Calculated properties

Formula	Symmetry	System	Functional	Remark	Bond distance r_Ge–Te (bond stretched most by the load, compressive strain 10%) [Å]	Bond distance r_Ge–Te (bond stretched most by the load, compressive strain 12%) [Å]	Bond distance r_Ge–Te (bond stretched most by the load, compressive strain 14%) [Å]	Bond distance r_Ge–Te (bond stretched most by the load, compressive strain 16%) [Å]	Bond distance r_Ge–Te (bond stretched most by the load, compressive strain 18%) [Å]	Bond distance r_Ge–Te (bond stretched most by the load, compressive strain 19%) [Å]
rhombohedral GeTe	R3m	polar rhombohedral structure, in compression along [10-10], other stresses relaxed	r2SCAN	past the first instability in r2SCAN	3.530	3.702	3.831	3.944	4.020	3.946